Calculated properties

With PBEsol+SOC, we obtain for ordered In₀.₂₅Al₀.₇₅As in P3m1, trigonal a V/N of 24.1 Å³ per atom.
Calculations on In5GaP5Sb in Pmm2 with r2SCAN yield a V/N of 26.2 Å³ per atom.
With r2SCAN, we obtain for Hf4AsSnN2 in P-6m2 a phonon resistivity ρph perpendicular to c at T = 300 K of 16.91 μΩ cm, an e-ph resistivity at 300 K (I ∥ c) of 51.84 μΩ cm, an electron-phonon coupling parameter of 0.402 and an electronic mean free path at T = 300 K of 7.829 nm.
With LDA, we obtain for NiPt₂W in I-4m2, tetragonal an electronic density of states near the Fermi level (within about 0.2 eV) of 0.648 states/eV per atom and a mean Fermi velocity ⟨vF⟩ of 4.075 10⁵ m/s.
Calculations on BiCa₂Cd₂P₂SbSr₂ in Cm, monoclinic with HSE06 (remark: without LO-TO splitting) yield a highest-frequency Γ mode without LO–TO splitting of 256 cm^-1.
With MACE-MPA-0 (machine-learned potential), we obtain for ZrCdIn2 in P4/mmm a Hill shear modulus of 40.87 GPa, a VRH-averaged elastic modulus E of 104.7 GPa, a c11 of 112.0 GPa, a c12 of 56.91 GPa, a c13 of 63.42 GPa and a c33 of 129.7 GPa.
Calculations on AuCl₂HRb₄ in P2/m, monoclinic with r2SCAN (remark: without LO-TO splitting) yield a highest-frequency Γ mode without LO–TO splitting of 434 cm^-1.
With HSE12, we obtain for CuPd₂Sn₄ in R-3m, rhombohedral (biaxially strained by -1.6% in the (10-10) plane) an electronic density of states near the Fermi level (within about 0.2 eV) of 0.277 states/eV per atom, a strain-induced change in total energy of 4.007 meV atom⁻¹ and an average in-plane normal stress (+ tensile, − compressive) of -1.826 GPa.